Simulation summary

amorphous InGaZnO4, O atom (of a hydroxyl; neighbours Ga at 1.92 Å (which has 4 O), In at 2.21 Å (6 O), Zn at 2.29 Å (5 O); H at 0.982 Å; 0.98 Å from the defect) at interstitial H (charge +1; as a hydroxyl; nearest metals Zn at 2.2 Å, Ga at 2.3 Å, In at 2.4 Å, In at 2.6 Å and Zn at 2.7 Å)
functional: r2SCAN with half a core hole
remark: such values missed their lab check; a learned potential made the glass
ΔE_onset (O K-edge XAS, relative to the same atom without the defect): 2.28 eV
O K-edge XANES centroid shift (same atom, with defect minus without): 1.27 eV